CoFeNi$_2$ (space group P4mm, no. 99), -2% uniaxial deformation along [001] by PBE -> mean transverse normal strain 0.722 %
Nb4CN2 (space group I4/mmm) by PBE -> atomic volume 12 Å³/atom
B1 VC by PBE -> ρ 5.818 g/cm^3, mean NN distance 2.079 Å, a-axis lattice constant 4.158 Å, ⟨d⟩ from the V site to its 6 NNs 2.079 Å; vs experiment: density 5.71 g/cm³ (cubic, theoretical (fully dense)), a = 4.15 Å (NaCl type)
ordered Mg$_{0.2}$Zn$_{0.8}$O (space group R3m, no. 160) by MACE-MPA-0 (machine-learned potential) (remark: without LO-TO splitting) -> highest-frequency Γ mode without LO–TO splitting 548 cm-1